DFT results

| Compound | Space group | System | Theory | Remark | Result |
|---|---|---|---|---|---|
| GaLaMg | #157 | Sn atom occupying a Mg lattice site (Sn_Mg), 1 out of 9 | r2SCAN | - | D(E) averaged from about 0.4 eV below to about 0.4 eV above E_F 0.506 states/eV per atom |
| Ti3Co3Ge2Si | P-6 | As substituting for Ge (next to 3 Co and 6 Ti), 16.7% As | revPBE | - | D(E) averaged from about 0.4 eV below to about 0.4 eV above E_F 0.754 states/eV per atom |
| Hf2Al4C5 | #12 | B atom occupying a C lattice site (B_C) (next to 5 Al), 1 out of 15 | BLYP | - | D(E) averaged from about 0.4 eV below to about 0.4 eV above E_F 0.201 states/eV per atom |
| SnCdSb2 | #160 | Bi atom occupying a Sn lattice site (Bi_Sn), 1 out of 7 | r2SCAN | - | D(E) averaged from about 0.4 eV below to about 0.4 eV above E_F 0.217 states/eV per atom |
| Cu2SrAs2 | #164 | S atom occupying an As lattice site (S_As), S doping level: 8.33% | PBEsol | - | D(E) averaged from about 0.4 eV below to about 0.4 eV above E_F 0.620 states/eV per atom |
| Zn2AuPtGe2 | #160 | Si atom occupying a Ge lattice site (Si_Ge) (next to 1 Au, 3 Pt and 6 Zn), 1 out of 8 | PBEsol | - | D(E) averaged from about 0.4 eV below to about 0.4 eV above E_F 0.369 states/eV per atom |
| MoMn2Si | Fm-3m | neutral Mn-on-Si antisite, 32-atom cell | rev-vdW-DF2 | - | D(E) averaged from about 0.4 eV below to about 0.4 eV above E_F 0.574 states/eV per atom; spin polarization near E_F 8.97 %; total magnetization of the cell 1.191 μ_B; maximum site-projected spin moment 1.351 μ_B |
| SbAs7 | #6 | neutral As monovacancy (V_As) (site 4 of 7), periodic cell with 64 atoms | r²SCAN+D3(BJ) | doubtful | D(E) averaged from about 0.4 eV below to about 0.4 eV above E_F 0.163 states/eV per atom |
| Sn3GaZr5 | #193 | - | MS2 | - | D(E) averaged from about 0.4 eV below to about 0.4 eV above E_F 0.591 states/eV per atom |
| V6WN7 | #148 | neutral N monovacancy (v_N) (next to 6 V), periodic cell with 28 atoms | PBEsol | - | D(E) averaged from about 0.4 eV below to about 0.4 eV above E_F 0.571 states/eV per atom |
| Ni2HgPb | P-6m2 | - | PBEsol | - | D(E) averaged from about 0.4 eV below to about 0.4 eV above E_F 0.587 states/eV per atom |
| Ba7Ga4As9 | Pmmn | Sr substituting for Ba (10-fold site), 1 in 14 | PBE+D3(BJ) | - | D(E) averaged from about 0.4 eV below to about 0.4 eV above E_F 0.080 states/eV per atom |
| PdNiPt6Si8 | #8 | - | r²SCAN+rVV10 | - | D(E) averaged from about 0.4 eV below to about 0.4 eV above E_F 0.236 states/eV per atom |
| Si3CGe2 | #44 | Ga atom occupying a Si lattice site (Ga_Si) (next to 2 C), doped with 16.7% gallium, biaxially strained by +1.6% in the ordered crystal's own (001) plane | PBE | - | D(E) averaged from about 0.4 eV below to about 0.4 eV above E_F 0.197 states/eV per atom |
| TaW | Pm | - | r²SCAN+rVV10 | - | D(E) averaged from about 0.4 eV below to about 0.4 eV above E_F 0.676 states/eV per atom |
| CoAl | P-3m1 | Sn substituting for Al (next to 9 Al and 3 Co), 16.7% Sn | r2SCAN | - | D(E) averaged from about 0.4 eV below to about 0.4 eV above E_F 0.707 states/eV per atom; spin polarization near E_F -58.76 %; total magnetization of the cell 10.42 μ_B; maximum site-projected spin moment 2.146 μ_B |
| InGaAsBi | #25 | subjected to +2.4% equibiaxial strain parallel to (100), a {100} plane of the underlying tetragonal lattice | PBE | - | D(E) averaged from about 0.4 eV below to about 0.4 eV above E_F 0.187 states/eV per atom |
| rhombohedral silver antimony telluride | - | neutral Te on the Ag site (Te_Ag), periodic cell with 28 atoms | LDA | - | D(E) averaged from about 0.4 eV below to about 0.4 eV above E_F 0.354 states/eV per atom |
| SnTaSe4 | #164 | - | LDA | doubtful | D(E) averaged from about 0.4 eV below to about 0.4 eV above E_F 0.561 states/eV per atom |
| TiMoTe4 | P-6m2 | under +1.5% of biaxial strain in the (0001) plane | r²SCAN+rVV10 | - | D(E) averaged from about 0.4 eV below to about 0.4 eV above E_F 0.294 states/eV per atom |
| GaHf2Sb3 | #115 | - | PBE | - | D(E) averaged from about 0.4 eV below to about 0.4 eV above E_F 0.406 states/eV per atom |
| fcc actinium | - | substitutional Cs impurity (Cs_Ac), Cs doping level: 12.5% | LDA | - | D(E) averaged from about 0.4 eV below to about 0.4 eV above E_F 1.483 states/eV per atom |
| ZrHf2CN2 | #156 | - | PBE | - | D(E) averaged from about 0.4 eV below to about 0.4 eV above E_F 0.288 states/eV per atom |
| GaIn3SbN3 | #6 | - | r2SCAN | - | D(E) averaged from about 0.4 eV below to about 0.4 eV above E_F 0.192 states/eV per atom |